DFT results

hydroxylated bixbyite In2O3(111), with 3.4 bridging OH per nm², surface In atom (bonded to 5 O; 1.5 Å below the adsorbate-free surface's top heavy atom) beside the adsorbed product of the step O-H* + GaMe3 → O-GaMe2* + CH4, coverage 0.56 per nm²; r2SCAN+rVV10 (remark: the product may have lower forms); shortest bond length In-O: 2.09 Å; longest bond length In-O: 2.27 Å